According to RPBE, O_i at the asymmetric 86° GB (8 -9 1 5)/(4 -3 -1 -15), hcp Ru (143 sites prescreened with a machine-learned potential, this one at rank 27 from the most stable, 0.97 solute atoms per square nanometre) (remark: not checked against measurements) has a segregation energy E_seg, referenced to the lowest-energy site in bulk Ru (negative means segregation is favorable) of -1.64 eV.